DFT results

r2SCAN+D4 gives (PCl4)(Cl2)(Br3) (#1) an atomic volume of 32 A^3/atom. r2SCAN+rVV10 gives EuSb2O4Cl (P4/mmm) an atomic volume of 16 A^3/atom. DFT (r2SCAN) gives Mg2Re2Si2C (#139) an atomic volume of 16 A^3/atom. r2SCAN+U gives Co2CrAsO6 (#146) an atomic volume of 10 A^3/atom. DFT-PBE gives GeAs2O4F2 (#15) an atomic volume of 19 A^3/atom. DFT (r2SCAN) gives Ti7Fe9Al2 (P-3m1) an atomic volume of 12 A^3/atom. r2SCAN+U+rVV10 predicts that Cs2KMnF6 (I4/mmm) has an atomic volume of 18 A^3/atom. DFT (r2SCAN) gives AgZrF6 (P-1) an atomic volume of 15 A^3/atom.